Calculated properties

- molybdenum diphosphide (Cmc2_1, No. 36), vanadium dopant on a Mo site, 1 in 12: r2SCAN meta-GGA D(E) averaged from about 0.4 eV below to about 0.4 eV above EF 0.208 states/eV per atom
- LaPt4CuAlGa (P2/m): OFR2 calculated energy band gap 0.0 eV
- In4SnMgSe8 (R3m, No. 160), neutral In-site vacancy (6-fold site), 28-atom cell: optB88-vdW D(E) averaged from about 0.4 eV below to about 0.4 eV above EF 0.177 states/eV per atom
- AlAgCo2 (P3m1, No. 156), (11-20) surface, 4.0 Å film: HSE06 hybrid DFT calculated energy band gap 0.0 eV
- strontium dialuminate (C2/c, No. 15), P dopant on an O site (site 4 of 4), 1 in 14: HSE06 hybrid DFT calculated largest eigenvalue gap in the neighborhood of the Fermi level 1.850 eV, calculated HOMO-LUMO gap 1.850 eV, total spin moment per cell 1 μB, maximum atom-resolved spin moment 0.401 μB; vs measured: SrAl4O7 (C2/c): optical gap = 5.11 eV (powder, doped with 15% Dy3+, combustion synthesis, UV absorption)
- AlFeCu2O4 (P-3m1, No. 164), (11-20) surface, 7.0 Å film: r2SCAN meta-GGA mean nearest-neighbour distance 1.836 Å, film thickness (nucleus to nucleus) 6.031 Å, shortest interatomic contact 1.765 Å
- Ga5IrTi (P4/mmm, No. 123), Si dopant on a Ga site (11-fold site), 10% Si: r2SCAN+D3(BJ)-ATM+SOC D(E) averaged from about 0.4 eV below to about 0.4 eV above EF 0.405 states/eV per atom
- Cd3BeMg2Te6 (P3m1, No. 156), Sb dopant on a Te site (site 3 of 6), 4.17% Sb: r2SCAN meta-GGA (remark: doubtful: the moment doesn't fit the electron count, so bands are partly filled on this k-mesh) total spin moment per cell 0.778 μB, maximum atom-resolved spin moment 0.261 μB
- Be3Hg2Se3Te2 (Cm, No. 8): HSE06 hybrid DFT calculated energy band gap 1.2 eV
- Ir6NiGa5, (001) film, about 13 Å thick ({110} on the underlying cubic axes), with In for the outermost Ga: PBEsol+DMFT largest local d moment surviving at long times in the paramagnet 0.326 μB, largest equal-time local magnetic moment of any d shell 1.083 μB, quasi-particle mass in units of the bare band mass 1.243
- Bi2RuZr6 (P31m, No. 157), Sc dopant on a Zr site (13-fold site), 1 in 18: r2SCAN+SOC D(E) averaged from about 0.4 eV below to about 0.4 eV above EF 0.835 states/eV per atom
- ScRbTe2 (R-3m, No. 166), (11-20) surface, 6.4 Å film: r2SCAN+D3(BJ)-ATM calculated minimum direct band gap 1.109 eV